We ran DFT (PBEsol) on tetragonal PbSi₄C₅ (#119) and found that its ρ is 5.421 g/cm³, its average nearest-neighbor distance ⟨d_NN⟩ is 1.932 Å, its lattice parameter a is 3.191 Å, its lattice parameter c is 22.85 Å and its average of the 4 shortest interatomic distances from the Pb site is 2.205 Å.
We ran GFN1-xTB (tight binding) on a sheet of WMoSe3S and found that its calculated smallest direct gap is 1.668 eV.
When monoclinic SnGeTe₂ (#8) (+3.6% shear strain between [001] and [010]) is calculated with DFT-LDA, the strain energy E_s is 4.471 meV per atom and the τ is 1.401 GPa.
We ran DFT (PBE) on tetragonal TiSnO₄ (#119) and found that its static dielectric constant is 95.9.
We ran CHGNet 0.3.0 (machine-learned potential) on orthorhombic MnCoFe₆ (#25) and found that its V/N is 10.4 A^3/atom.
When tetragonal Cd₂ZnSe₃ (#119) is calculated with DFT (PBE), the lattice parameter a is 4.259 Å, the lattice parameter c is 18.28 Å, the ρ is 5.281 g/cm³, the average nearest-neighbor distance ⟨d_NN⟩ is 2.593 Å, the smallest first-neighbour distance of cadmium is 2.670 Å and the longest Cd bond length in the first coordination shell is 2.675 Å.
We ran DFT (PBE) on orthorhombic Ga₂Al₂AsP₃ (#42) (+2% uniaxial strain along [010]) and found that its m_h* (harmonic average over directions) is 0.248 m_e, its strain energy E_s is 3.151 meV per atom and its applied uniaxial stress (σ > 0 for tension) is 2.322 GPa.
When tetragonal Sr₂ZrNbO₆ (#123) is calculated with r2SCAN meta-GGA, the formation energy from the elements is -3.30 eV per atom.
We ran LAK on monoclinic Mo₁₂Pt₂AgAl (#10) and found that its mean density of states in a window of roughly ±0.4 eV centred on E_F is 0.795 states/eV per atom.
When Sc4In3N7 (R-3m) (R-3m order with 43% unlike pairs) is calculated with PET-MAD-S 1.6 (machine-learned potential), the V/N is 11.8 A^3/atom.
When CuFeSeTe (Pmm2) is calculated with rev-vdW-DF2, the longest Se bond length in the first coordination shell is 2.424 Å.
When rhombohedral NaLiBi₂O₆ (#146) is calculated with MACE-MPA-0 (machine-learned potential), the V/N is 13.1 A^3/atom.